* UCu₅ (F4̄3m), neutral copper-on-uranium antisite defect, 24-atom cell: AM05 (remark: doubtful: the cells may be in different spin or electronic states, so their differences needn't come from the stated change) total magnetization of the cell 4.993 μB
* Sr₃CoPtO₆ (R3̄c), aluminum-for-cobalt substitution, 1 in 4: r²SCAN+rVV10 total magnetization of the cell 8 μB, largest local spin magnetic moment μ_spin 2.430 μB